β-phase Si₃N₄ (0001) surface with areal densities of 6.0 NH₂/nm² and 6.0 NH/nm², band of the symmetric N-H stretch of NH2 bonded to Si (2 modes per cell) at the reacting site after the step N-MoF5* + NH3 → N-MoF4(NH2)* + HF (earlier: MoF6 binds at N-H and loses F as HF; one surface proton had also moved), simulation cell of 1.5 nm²
functional: rev-vdW-DF2
remark: not checked against measurements; the product may have lower forms
infrared intensity (per cell, field normal to the surface): 7.1 km/mol

amorphous SiO₂ surface with 4.1 OH groups per nm², band of the bend of OH bonded to Si (one mode per cell) at the reacting site after the step O-H* + O-Hf(NEtMe)3* → (O)2Hf(NEtMe)2* + HNEtMe (earlier: Hf(NEtMe)4 binds at O-H and loses NEtMe as HNEtMe), simulation cell of 1.5 nm²
functional: DFT (PBEsol)
remark: not checked against measurements; one small patch, and a learned potential made the glass; the product may have lower forms
infrared intensity (per cell, field normal to the surface): 3.0 km/mol